Computed values

Q: What does RPBE//r²SCAN+rVV10 give for the removal of one surface atom as RuO2F2(g) on Ru(0001)-(2×2)-O (0.25 ML, hcp sites) after adsorption of 11.9 F/nm² (1.01 nm² supercell) (remark: not checked against measurements; a rebuilt layer, which a real surface needn't reach; an upper bound)?
A: The lowest removal energy found among the sites, with any ligands supplied by the surface is 3.67 eV.

Task: estimate the r²SCAN+SOC + Boltzmann transport with a constant mean free path result for Zr7P4 [#12] (r2SCAN-optimized geometry with lattice parameters b < c < a) (remark: the same calculation in r2SCAN missed its lab check; the mean Hall coefficient's sign depends on the scattering that is assumed; so anisotropic that a polycrystal's value can lie far from the mean).
Answer: 295 K ordinary Hall coeff. (low field, avg. over directions, − for electrons, + for holes) -0.593 ×10⁻¹⁰ m³/C

Task: estimate the HSE06 (partly with r²SCAN force constants) + T-matrix and Boltzmann transport result for a phosphorus-for-oxygen substitution (PO) in ZnInGaO4 [#160] (1 × 10²⁰ cm⁻³ defects in charge state +1, phosphorus relaxed away from the oxygen site surrounded by 3 Ga and 1 Zn, ordered structural model, phonon scattering by carriers ignored) (remark: the same calculation in r2SCAN missed its lab check on dopants that give free carriers; the defect's scattering is probably a little low; the real, disordered material conducts heat much less well).
Answer: 300 K lattice thermal conductivity k_⊥c 19.9 W/mK and κ_L ∥ c at 300 K 15.7 W/mK

Task: estimate the HSE06 ΔSCF on r²SCAN+rVV10 geometries result for a C atom (in C2H5S; bonded to 2 H, C and S) of reacted EtSH (split into C2H5S (on In) and H (on O)) on (111)-oriented bixbyite In2O3 with a bare surface (areal coverage of 0.56 per square nanometer) (remark: not checked against measurements; other products may be lower).
Answer: core-level C 1s binding-energy shift (relative to C bonded to 2 H, C and S in gaseous EtSH) -1.04 eV

Task: estimate the r2SCAN meta-GGA result for wurtzite-structure Ga0.75Sc0.25N with 12.5% of its cation sites occupied by Gd (unstressed, disorder represented by a single Ga30Sc12Gd6N48 quasirandom cell) (remark: the same calculation in r2SCAN+rVV10 missed its lab check).
Answer: in-plane optical dielectric constant (perpendicular to c) 5.95 and electronic dielectric constant along [0001] 6.12

Task: estimate the ωB97X-D3(BJ) result for the reactant complex of the gas-phase ligand exchange Ni(acac)2 + BH3 → NiH(acac) + BH2OC(CH3)(CHC(CH3)(O)) (triplet; acac: acetylacetonate) (remark: a ground state's spin is unsure).
Answer: entropy minus the summed entropies of the isolated reactants, all at 1 bar and 298 K -160.9 J/(mol K)

Task: estimate the rev-vdW-DF2 result for the reaction CH2CHCHC* → CHCHCHC* + H* on Mo(110) (remark: this method missed its lab check).
Answer: activation energy from the adsorbed reactant 0.32 eV

Q: What does r²SCAN-D4//ωB97X-D3(BJ) give for the gas-phase dissociative ionization e⁻ + SiH3(NHMe) → SiH3⁺ + NHMe + 2 e⁻ (remark: not checked against measurements)?
A: The thermodynamic threshold energy at 0 K is 12.07 eV.